Calculated properties

## SrLaMgTaO6 in Pc, Li on Sr's site, in the growth that favours it most
r²SCAN with HSE06 band edges results
E_form (E_F at midgap): 0.28 eV

## γ-orthorhombic B, single vacancy (VB), 4g (0.33, 0.98, 0), in the defect's most favourable growth limit
r²SCAN with HSE06 band edges results
E_form (E_F at midgap): 1.42 eV

## BaSi4O9 in P321, interstitial H, in the growth that favours it most
r²SCAN with HSE06 band edges results
E_form (E_F at midgap): 1.66 eV

## Y3CuGeS7 in P63, N on S's site, site 2b at 1/3 2/3 0.79, in the growth that favours it most
r²SCAN with HSE06 band edges results
remark: further charges may be stable
E_form (E_F at midgap): 2.23 eV

## Y2ZnS4 in Pnma, orthorhombic, vacancy on the Zn sublattice (VZn), under the most favorable growth conditions for the defect
r²SCAN with HSE06 band edges results
E_form (E_F at midgap): 0.74 eV

## Na3Cd2AsO6 in C2/m, monoclinic, Mg replacing Na (MgNa), 4g (0, 0.34, 0), in the defect's most favourable growth limit
r²SCAN with HSE06 band edges results
E_form (E_F at midgap): -0.11 eV

## WMoSe2S2 in P-6m2, Re on Mo's site, in the growth that favours it most
r²SCAN+rVV10 with HSE06 band edges results
E_form (E_F at midgap): 0.37 eV

## Cu2HgSiTe2Se2 in C2, monoclinic, interstitial H (H_{i}), under the most favorable growth conditions for the defect
r²SCAN+rVV10 with HSE06 band edges results
E_form (E_F at midgap): 1.67 eV

## tetragonal ordered In0.5Al0.5Sb in P-4m2, In-site Dy, optimal growth conditions for forming the defect
r²SCAN+rVV10 with HSE06 band edges results
E_form (E_F at midgap): 1.88 eV

## 2H-AgCoO2 in P63/mmc, S on O's site, in the growth that favours it most
r²SCAN with HSE06 band edges results
E_form (E_F at midgap): 3.56 eV

## PtSiSb in Pbca, As on Sb's site, in the growth that favours it most
r²SCAN with HSE06 band edges results
E_form (E_F at midgap): 0.22 eV

## Cu4Zr7S16 in R3m, rhombohedral, vacancy on the Zr sublattice (VZr), lattice site 3a (0 0 0.81), growth environment most favourable for its incorporation
r²SCAN with HSE06 band edges results
remark: further charges may be stable
E_form (E_F at midgap): 2.80 eV

## BaAg2SnSeS3 in P1, triclinic, F replacing Se (FSe), under the most favorable growth conditions for the defect
r²SCAN+rVV10 with HSE06 band edges results
E_form (E_F at midgap): 1.63 eV

## wurtzite GaN in P63mc, hexagonal, interstitial Cr (Cr_{i}), under the most favorable growth conditions for the defect
r²SCAN with HSE06 band edges results
remark: further charges may be stable
E_form (E_F at midgap): 5.20 eV

## Be4Te3Se in P-4m2, tetragonal, I replacing Te (ITe), Wyckoff 2f, x = 0.5, y = 0.5, z = 0.26, most favourable chemical potentials for this defect
r²SCAN with HSE06 band edges results
E_form (E_F at midgap): 1.24 eV

## stannite-type Cu2ZnGeSe4, Mg replacing Cu (MgCu), under the most favorable growth conditions for the defect
r²SCAN with HSE06 band edges results
E_form (E_F at midgap): 0.55 eV

## MgAl2TiO6 in R3, rhombohedral, Ga replacing Ti (GaTi), under the most favorable growth conditions for the defect
r²SCAN with HSE06 band edges results
remark: further charges may be stable
E_form (E_F at midgap): 0.43 eV

## orthorhombic antiperovskite Ca3SiO in Pnma, orthorhombic, vacancy on the Si sublattice (VSi), under the most favorable growth conditions for the defect
r²SCAN with HSE06 band edges results
remark: further charges may be stable
E_form (E_F at midgap): 1.14 eV

## In2Ge2O7 in Fd-3m, cubic, vacancy on the O sublattice (VO), 48f position, fractional coordinates 0.42, 0.12, 0.12, synthesis conditions most favouring the defect
r²SCAN with HSE06 band edges results
remark: further charges may be stable
E_form (E_F at midgap): -1.54 eV

## BaMg2Sb2 in P-3m1, trigonal, interstitial H (H_{i}), under the most favorable growth conditions for the defect
r²SCAN+rVV10 with HSE06 band edges results
E_form (E_F at midgap): 1.28 eV

## CdS in P63mc, hexagonal, O replacing S (OS), lattice site 2a (0 0 0.13), growth environment most favourable for its incorporation
r²SCAN+rVV10 with HSE06 band edges results
E_form (E_F at midgap): 0.50 eV

## SrTaF7 in P21/m, monoclinic, La replacing Sr (LaSr), under the most favorable growth conditions for the defect
r²SCAN with HSE06 band edges results
remark: further charges may be stable; Its formation energy is below zero at every Fermi level, so either the crystal takes up this defect in bulk, or a competing phase that would limit it isn't listed
E_form (E_F at midgap): -2.28 eV

## kesterite Cu2ZnSnSe4, vacancy on the Zn sublattice (VZn), under the most favorable growth conditions for the defect
r²SCAN with HSE06 band edges results
remark: further charges may be stable
E_form (E_F at midgap): 1.09 eV

## Ta2Pt3Se8 in Pbam, orthorhombic, Eu replacing Pt (EuPt), lattice site 2a (0 0 0), growth environment most favourable for its incorporation
r²SCAN with HSE06 band edges results
E_form (E_F at midgap): 1.76 eV